Computed values

Crystal, Case, Method, Remark, "E_B(C 1s) (adsorbate-free surface E_vac = 0, calibrated to one experimental line) [eV]"
α-cristobalite SiO2(101) slab with single (Q3) silanols at a coverage of 4.9 nm⁻², "C atom (in C6H18N3Zr; bonded to 3 H and C; one of 2 alike) of the adsorbed product of the step O-Zr(NEtMe)3* + NH3 → O-Zr(NH2)(NEtMe)2* + HNEtMe (earlier: Zr(NEtMe)4 binds at O-H and loses NEtMe as HNEtMe), adsorption density 0.61 nm⁻²", PBEsol ΔSCF on r2SCAN+rVV10 geometries, "its lab check passed, but had no case like this; the product may have lower forms", 289.80